Fe0.5Co0.5Sn2 (I4/mcm), random solid solution by r2SCAN => mean sizes of spin moments in atomic spheres (Co) 0.74 μB, mean sizes of spin moments in atomic spheres (Fe) 2.47 μB
Fe0.25Co0.75Sn2 (I4/mcm), random solid solution by r2SCAN => mean sizes of spin moments in atomic spheres (Co) 0.66 μB, mean sizes of spin moments in atomic spheres (Fe) 2.52 μB
CoSn0.5Zr1.5 (I4/mcm), random alloy by r2SCAN => mean sizes of spin moments in atomic spheres (Co) 0.83 μB, mean sizes of spin moments in atomic spheres (Zr) 0.06 μB
Ge0.933Cr0.067Te (R3m), random solid solution by r2SCAN+rVV10 => mean sizes of spin moments in atomic spheres (Cr) 3.75 μB
Co2Mn0.5Ta0.5Al (Fm-3m), random solid solution by r2SCAN => mean sizes of spin moments in atomic spheres (Co) 0.93 μB, mean sizes of spin moments in atomic spheres (Mn) 3.23 μB, mean sizes of spin moments in atomic spheres (Ta) 0.18 μB, mean sizes of spin moments in atomic spheres (Al) 0.06 μB
(Fe0.25Rh0.75)2MnAl (Fm-3m), random solid solution by r2SCAN => mean sizes of spin moments in atomic spheres (Fe) 2.37 μB, mean sizes of spin moments in atomic spheres (Rh) 0.14 μB, mean sizes of spin moments in atomic spheres (Mn) 3.71 μB
Nb3.667V1.333Se4 (I4/m), random solid solution by r2SCAN => mean sizes of spin moments in atomic spheres (Nb) 0.09 μB, mean sizes of spin moments in atomic spheres (V) 1.41 μB
Fe0.5Mn0.5Pt (P4/mmm), random solid solution by r2SCAN (remark: One of its two starts of the spins gave no result, and may have been far lower, so its energies are only upper limits) => mean sizes of spin moments in atomic spheres (Fe) 3.19 μB, mean sizes of spin moments in atomic spheres (Mn) 4.02 μB
Mn0.75Fe0.25Sn2 (I4/mcm), random alloy by r2SCAN => mean sizes of spin moments in atomic spheres (Mn) 3.54 μB, mean sizes of spin moments in atomic spheres (Fe) 2.60 μB
Ni1.5Fe1.5Ge (Pm-3m), random solid solution by r2SCAN => mean sizes of spin moments in atomic spheres (Fe) 2.74 μB, mean sizes of spin moments in atomic spheres (Ni) 0.25 μB, mean sizes of spin moments in atomic spheres (Ge) 0.07 μB
Ni2Ge0.75Fe0.25O4 (Fd-3m), random solid solution by r2SCAN+U => mean sizes of spin moments in atomic spheres (Ni) 1.61 μB, mean sizes of spin moments in atomic spheres (Fe) 3.72 μB, mean sizes of spin moments in atomic spheres (O) 0.10 μB
Mg0.5Mn0.5Se (F-43m), random alloy by r2SCAN+rVV10 => mean sizes of spin moments in atomic spheres (Mn) 4.27 μB
(Ba0.35Sr0.65)2CuO3 (Immm), random solid solution by r2SCAN => mean sizes of spin moments in atomic spheres (Cu) 0.44 μB
Ni0.875Cu0.125O (Fm-3m), random alloy by r2SCAN+U => mean sizes of spin moments in atomic spheres (Cu) 0.62 μB, mean sizes of spin moments in atomic spheres (Ni) 1.65 μB
Sr0.5Ba1.5Ti6O13 (C2/m), random solid solution by r2SCAN+U => mean sizes of spin moments in atomic spheres (Ti) 0.17 μB
Hf0.938Cr0.062O2 (P21/c), random alloy by r2SCAN => mean sizes of spin moments in atomic spheres (Cr) 1.76 μB
Mo0.75Hf0.25Se2 (R3m), random alloy by r2SCAN+rVV10 => mean sizes of spin moments in atomic spheres (Mo) 0.11 μB
Gd0.75Y0.25AlO3 (Pnma), random alloy by r2SCAN => mean sizes of spin moments in atomic spheres (Gd) 6.86 μB
Hf0.5Np0.5N (Fm-3m), random solid solution by r2SCAN => mean sizes of spin moments in atomic spheres (Np) 2.79 μB, mean sizes of spin moments in atomic spheres (N) 0.06 μB
Zn0.75Fe0.25V2O4 (I41/a), random solid solution by r2SCAN+U => mean sizes of spin moments in atomic spheres (Fe) 3.33 μB, mean sizes of spin moments in atomic spheres (V) 1.50 μB
Ga0.75Cu0.25N (P63mc), random solid solution by r2SCAN => mean sizes of spin moments in atomic spheres (Cu) 0.56 μB, mean sizes of spin moments in atomic spheres (N) 0.15 μB
Pt3In0.25Mn0.75 (Pm-3m), random solid solution by r2SCAN => mean sizes of spin moments in atomic spheres (Pt) 0.17 μB, mean sizes of spin moments in atomic spheres (Mn) 4.08 μB
Ni2Ge0.25Fe0.75O4 (Fd-3m), random solid solution by r2SCAN+U => mean sizes of spin moments in atomic spheres (Ni) 1.44 μB, mean sizes of spin moments in atomic spheres (Fe) 3.72 μB, mean sizes of spin moments in atomic spheres (O) 0.12 μB
Y0.25Gd0.75TiO3 (Pnma), random solid solution by r2SCAN+U => mean sizes of spin moments in atomic spheres (Gd) 6.82 μB, mean sizes of spin moments in atomic spheres (Ti) 0.67 μB
Fe0.25Al0.75Pt3 (Pm-3m), random solid solution by r2SCAN => mean sizes of spin moments in atomic spheres (Fe) 3.62 μB, mean sizes of spin moments in atomic spheres (Pt) 0.07 μB
(Gd0.625La0.375)2CuO4 (I4/mmm), random solid solution by r2SCAN => mean sizes of spin moments in atomic spheres (Gd) 6.84 μB, mean sizes of spin moments in atomic spheres (Cu) 0.48 μB
MnPt0.5Rh0.5 (Pm-3m), random solid solution by r2SCAN => mean sizes of spin moments in atomic spheres (Mn) 4.01 μB, mean sizes of spin moments in atomic spheres (Rh) 0.14 μB, mean sizes of spin moments in atomic spheres (Pt) 0.07 μB
Co2MnGe0.5Ga0.5 (Fm-3m), random solid solution by r2SCAN => mean sizes of spin moments in atomic spheres (Co) 0.94 μB, mean sizes of spin moments in atomic spheres (Mn) 3.05 μB, mean sizes of spin moments in atomic spheres (Ga) 0.07 μB, mean sizes of spin moments in atomic spheres (Ge) 0.05 μB
CoGa0.733Zr0.267 (Pm-3m), random solid solution by r2SCAN => mean sizes of spin moments in atomic spheres (Co) 1.01 μB
Ni3Si0.5Fe0.5 (Pm-3m), random solid solution by r2SCAN => mean sizes of spin moments in atomic spheres (Ni) 0.54 μB, mean sizes of spin moments in atomic spheres (Fe) 3.22 μB
Hf0.938Nb0.062O2 (P21/c), random solid solution by r2SCAN => mean sizes of spin moments in atomic spheres (Nb) 0.45 μB
Cu0.267Pd0.733RhO2 (R-3m), random alloy by r2SCAN => mean sizes of spin moments in atomic spheres (Cu) 0.07 μB